First-principles data

α-quartz SiO2 (P3221), (P_{Si}–As_{Si}) defect complex, charge +1, spin 1/2, about C1 symmetry, nucleus: O with 1 Si at 1.64 Å and 1 As at 1.72 Å, 1.72 Å from the atom with the most spin by HSE06 (remark: this charge is never the stable one) => net p spin on the atom (in its PAW sphere) 0.030 electrons
baddeleyite-type HfO2, (Vac_{O}–La_{Hf}) defect complex, charge 0, spin 1/2, on the O site with 3 Hf at a mean 2.08 Å, about C1 symmetry, nucleus: O with 3 Hf at 2.08 to 2.13 Å and 1 La at 3.13 Å, 2.13 Å from the atom with the most spin by HSE06 => net p spin on the atom (in its PAW sphere) 0.008 electrons
alpha-Al2O3, La_{Al} defect, charge +1, spin 1/2, about C1 symmetry, nucleus: O with 4 Al at 1.88 to 2.22 Å and 1 O at 2.08 Å, with the most spin by HSE06 => net p spin on the atom (in its PAW sphere) 0.433 electrons
wurtzite GaN (P63mc), B on Ga's site next to interstitial N, charge +2, spin 1/2, about Cs symmetry, nucleus: N with 1 B at 1.46 Å and 3 Ga at 1.94 to 2.07 Å, 2.41 Å from the atom with the most spin by HSE06 => net p spin on the atom (in its PAW sphere) 0.016 electrons
monoclinic ZrO2 (P21/c), Cu_{Zr} defect, charge 0, spin 1/2, about C1 symmetry, nucleus: O with 3 Zr at 2.08 to 2.18 Å and 1 O at 2.38 Å, 2.38 Å from the atom with the most spin by HSE06 => net p spin on the atom (in its PAW sphere) 0.146 electrons
wurtzite ZnO (P63mc), N on O's site next to interstitial Zn, charge +2, spin 1/2, about C1 symmetry, nucleus: N with 5 Zn at 1.97 to 2.20 Å, part of the defect and with the most spin by HSE06 => net p spin on the atom (in its PAW sphere) 0.476 electrons
sinoite (Si2N2O), P_{Si} defect, charge -2, spin 1/2, about C1 symmetry, nucleus: N with 2 Si at 1.63 Å, 2.68 Å from the atom with the most spin by HSE06 (remark: this charge is never the stable one) => net p spin on the atom (in its PAW sphere) 0.050 electrons
4H-SiC, (O_{i}–O_{i}) defect complex, 4H polytype, charge +1, spin 1/2, about Cs symmetry, nucleus: O with 1 C at 1.42 Å and 1 Si at 1.58 Å, part of the defect, 2.27 Å from the atom with the most spin by HSE06 (remark: this charge is never the stable one) => net p spin on the atom (in its PAW sphere) 0.023 electrons